Calculated properties

## uncovered (0001) face of ruthenium, surface Ru atom (bonded to H and 9 Ru, and to B of the adsorbate; 0.1 Å above the adsorbate-free surface's top heavy atom; one of 3 alike) beside reacted B2H6 (split into B2H5 (on Ru) and H (on Ru)), adsorbate coverage of 0.99 per nm²
r²SCAN+rVV10 results
remark: other products may be lower
Ru–H bond length: 1.79 Å
smallest bond length d(Ru–Ru): 2.63 Å
max. Ru-Ru bond distance: 2.74 Å
surface–adsorbate Ru–B bond length: 2.34 Å